First-principles data

HSE06-D3(BJ)//r2SCAN+rVV10 gives the etch step (*O)3Si(CH3) + HF(g) + H2O(g) → (*O)3SiF + CH4(g) + H2O(g) (HF replacing CH3, with H2O as the proton's relay) on α-cristobalite SiO2(101) with 4.9 single silanols per nm² (1.63 nm² cell) (remark: not checked against measurements) a co-adsorption energy of both molecules before reaction (negative if bound) of -1.33 eV and a reaction energy (from the separated reactants to the separated products, at the best site found) of -1.36 eV.
ωB97M-V//r2SCAN+rVV10 gives the etch step (*N)2(*NH)SiF + HF(g) + iPrOH(g) → (*N)2SiF2···*NH2 + CH3(CH(CH3)(OH))(g) (HF adding across the Si-N back bond (to *NH), with iPrOH as the proton's relay) on β-Si3N4(0001) with a NH2 coverage of 6.0 nm⁻² and a NH coverage of 6.0 nm⁻² (1.50 nm² cell) (remark: not checked against measurements) a co-adsorption energy of both molecules before reaction (negative if bound) of -1.29 eV, a reaction energy (from the separated reactants to the separated products) of 0.22 eV, a reaction energy (from the separated reactants to the adsorbed products, before desorption) of -0.50 eV and a desorption energy of the gaseous product of 0.72 eV.